DFT results

Task: estimate the r²SCAN+rVV10 result for the orthorhombic TiSi(001)/orthorhombic Cu₂CdGeS₄(010) interface (remark: this method failed a lab check: work of separation).
Answer: work of separation 1.15 J/m²

Q: What does HSE06 hybrid DFT give for cubic InAs(100) covered by cubic CuI(100), coincidence cell 3 (remark: not checked against measurements)?
A: The valence offset (film less substrate) is 0.45 eV and the conduction offset (film less substrate) is 2.71 eV.